DFT results

formula, space group, system, method, remark, surface formation energy [J/m2]
(11-20) GaAlP2 surface, R3m, 7.8 Å thin film, PET-MAD-S 1.6 (machine-learned potential), -, 0.94
(110) B2 CoFe surface, Pm-3m, 11.9 Å thin film, r2SCAN, doubtful: it includes the strain energy of another functional's geometry, 2.63
(010) TaW surface, Cmmm, 11.6 Å thin film, RPBE, doubtful: it includes the strain energy of another functional's geometry, 2.54
(11-20) Au2AgSn surface, P-6m2, 4.2 Å thin film, LDA, -, 0.91